DFT results

r2SCAN meta-GGA predicts that Mg3ZnO4 (space group Pmn21) has an enthalpy of formation of -2.56 eV per atom.